DFT results

Q: What does PBEsol give for molybdenum gold carbide (Mo<sub>2</sub>AuC) (space group R3m, no. 160) (remark: without LO-TO splitting)?
A: The highest zone-center phonon frequency is 646 cm-1.

Task: estimate the PET-OMat-S+D3(BJ) (machine-learned potential) result for Ba4SbBr5 (space group Immm).
Answer: formation energy -2.13 eV/atom